Computed values

| compound | space group | functional | result |
|---|---|---|---|
| BaReO3 | Pn-3 | DFT-r2SCAN | calculated energy gap 0.00 eV |
| LiOsWO6 | R3 | DFT-HSE06 | enthalpy of formation -1.65 eV per atom |
| Ru₂SiV | Fm3̄m, No. 225 | DFT-PBE | enthalpy of formation -0.55 eV per atom |
| LiSc2I6 | P-31m | r2SCAN+rVV10 | enthalpy of formation -1.37 eV per atom |